Simulation summary

Task: estimate the DFT (r2SCAN) result for MgMnSi [P4/nmm].
Answer: volume per atom 16.7 Å^3/atom

Q: What does hybrid DFT (HSE06) give for Y<sub>2</sub>CTe [P6<sub>3</sub>/mmc]?
A: The volume per atom is 22.2 Å^3/atom.

Task: estimate the DFT (r2SCAN) result for ZrIn [P4/mmm].
Answer: volume per atom 21.9 Å^3/atom

Task: estimate the DFT (r2SCAN) result for La<sub>2</sub>Ir<sub>2</sub>Sn [C2/c].
Answer: volume per atom 23.7 Å^3/atom